Calculated properties

O4SiV2 (space group Fd-3m)
functional: r2SCAN
net magnetic moment μ: 0.0 μ_B/atom

BeMn (space group Pm-3m)
functional: r2SCAN
net magnetic moment μ: 1.4 μ_B/atom

ClMn (space group Cmcm)
functional: r2SCAN+U+rVV10
net magnetic moment μ: 0.0 μ_B/atom

BaGeMgO4 (space group I-4)
functional: r2SCAN
net magnetic moment μ: 0.0 μ_B/atom

Be2CoS3 (space group I-4m2)
functional: r2SCAN
net magnetic moment μ: 0.0 μ_B/atom

CuNi3O4 (space group Pm-3m)
functional: r2SCAN
net magnetic moment μ: 0.0 μ_B/atom

Cr3O6W (space group R-3)
functional: r2SCAN+U
net magnetic moment μ: 0.0 μ_B/atom

Cl6Cr2Mn (space group P42/mmc)
functional: r2SCAN+U
remark: the magnetic order is undecided
net magnetic moment μ: 0.3 μ_B/atom

BaFeN2 (space group I-42d)
functional: r2SCAN
net magnetic moment μ: 0.0 μ_B/atom

tetragonal spinel LiMn2O4
functional: r2SCAN
net magnetic moment μ: 0.0 μ_B/atom

RbMnCl3 (space group Pm-3m)
functional: r2SCAN+U
net magnetic moment μ: 0.0 μ_B/atom

Cr2O3 (space group R-3c)
functional: r2SCAN+U
net magnetic moment μ: 0.0 μ_B/atom

Al3Co2Mn5 (space group P4/mmm)
functional: r2SCAN
net magnetic moment μ: 0.0 μ_B/atom

ClLi (space group P63mc)
functional: r2SCAN
net magnetic moment μ: 0.0 μ_B/atom

Heusler MnNi2Sb
functional: PBE
net magnetic moment μ: 1.0 μ_B/atom
experimental value: saturation moment per atom = 0.88 μB (L2_1)

B2O6ThZn (space group I-42d)
functional: r2SCAN
net magnetic moment μ: 0.0 μ_B/atom